First-principles data

compound, symmetry, theory, calculated min. direct gap [eV]
Cs5Ni2Cl9 (cesium nickel chloride), C2/m, r2SCAN+U, 3.02